Computed values

CTe2 (Ibam) by MS2 → calculated minimum vertical band gap 0.446 eV
Ag2SiS3 (P21/c) by mTASK → calculated minimum vertical band gap 3.060 eV
Pb2SnSTe2 (P3m1) by TPSSh → calculated minimum vertical band gap 0.756 eV
In4As3Bi (P-43m) by revPBE0 → calculated minimum vertical band gap 0.447 eV